Within r2SCAN+U+rVV10, monoclinic MnPO₄ in #15 is found to have a V/N of 10.8 A^3/atom.

Within r2SCAN+rVV10, monoclinic Y₃Bi₅Se₁₂ in #8 is found to have a crystallographic density Dx of 6.47 g/cm^3, an energy above the lowest-energy combination of other phases of 24 meV atom⁻¹ and an E_coh of 3.98 eV per atom.

Within r²SCAN, Li2TcO3 in C2/m is found to have a ΔEf of -1.99 eV per atom.

cubic AgMn₂Te₄ in #227 was studied in r²SCAN, where its magnetization M equals 1.01 μB/atom.

Within r2SCAN+U+rVV10, rhombohedral Tl₂Mn₃Cl₈ in #166 is found to have a V/N of 27.4 A^3/atom.

tetragonal MnFeSn in #129 was studied in r²SCAN, where its V/N equals 17.3 A^3/atom.

Within r2SCAN+rVV10, hexagonal La₂Ru₂I in #194 (remark: the magnetic order is undecided) is found to have a max. atomic moment of 0.63 μB, a magnetization of 0.11 T, a magnitude of the spin polarisation P at the Fermi energy of 22 % and an energy of the lowest non-ferromagnetic order relative to the ferromagnetic state of 1 meV per magnetic atom.

Within the free ion's multiplets, tetragonal LiEuOSe in #129 is found to have an effective magnetic moment of the free f ion at 300 K of 3.1 μB.